{"formula": "asymmetric high-angle Σ27 GB in fcc Cu (35.4°) with (1 -4 1) and (-11 -4 5) terminating planes and interstitial C", "case": "MLFF-screened site, rank 10 out of 65 counting from the most stable, areal solute concentration 1.23 atoms/nm²", "xc": "PBEsol + Landauer transport", "remark": "the same calculation in r2SCAN missed its lab check on pure metals' clean boundaries", "ΔRA relative to the clean boundary [fΩ m²]": 0.137, "RA [fΩ m²]": 0.305, "⟨R⟩, average electron reflection probability [%]": 25.7, "areal Landauer conductance [×10¹⁵ S/m²]": 0.8426}